Calculated properties

| formula | space group | functional | remark | E_mix (ref. Sn2GeSi and Pb2GeSi, both I212121) [meV/atom] |
|---|---|---|---|---|
| SnPbGeSi | I212121 | HISS | doubtful: it includes the strain energy of another functional's geometry | -0.527 |